{"formula": "NiNbGe", "sg": "Pnma, No. 62", "xc": "DFT (PBE)", "magnetic moment per atom [μ_B/atom]": 0.00}
{"formula": "Al2GaPAs2", "sg": "P3m1, No. 156", "case": "+1.5% strain along [0001], no Poisson relaxation", "xc": "PBEsol+D3", "electron effective mass m* [m₀]": 0.33}
{"formula": "Au2Ti", "sg": "I4/mmm, No. 139", "case": "-0.8% (001) biaxial strain", "xc": "DFT-LDA", "DOS within ~0.2 eV of EF [states/eV per atom]": 0.721, "average vF [10⁵ m/s]": 1.679, "maximum spin magnetic moment on a single atom [Bohr magnetons]": 0.000}
{"formula": "ZrHf5N6", "sg": "P-6m2, No. 187", "case": "-2% (0001) biaxial strain", "xc": "PET-MAD-S 1.6 (machine-learned potential)", "volume per atom [Å^3/atom]": 11.2}